Sc5InN6 (Cmmm), O substituting for N (site 1 of 4), 1 in 12 | DFT-PBEsol (remark: doubtful: it includes the strain energy of another functional's geometry) | ΔE_sub: -2.56 eV
iron thioindate (FeIn₂S₄) (I4₁/amd, #141), Ag atom occupying a Fe lattice site (AgFe), substitution level 1/4 | rSCAN (remark: doubtful: it includes the strain energy of another functional's geometry) | ΔE_sub: 0.20 eV